Calculated properties

Ni-site Cu at the commensurate NiAl(110)/TaN(0001) heterointerface, with TaN in the WC structure type and Ta-terminated (1 solute per 1.51 nm², 13:20 surface unit cell match, twist angle 16.1°, TaN strain 1.5% and -0.6%) was studied in DFT-r2SCAN (remark: not checked against measurements; an idealized interface, with no sites tried inside the TaN; the host has moments that may be an artifact; the conductor would break within itself first), where its ΔE_seg (substitutional site in bulk NiAl → TaN fracture surface, < 0 if bound) equals 0.21 eV.